Simulation summary

Q: What does PBEsol give for V in the symmetric tilt Σ3(111)/[1-10] GB of fcc Cu (solute concentration at the boundary of 1 atom/0.66 nm²) (remark: the same calculation in r2SCAN missed its lab check)?
A: The lowest segregation energy, referenced to a substitutional site in bulk Cu (negative values favour segregation) is 0.01 eV.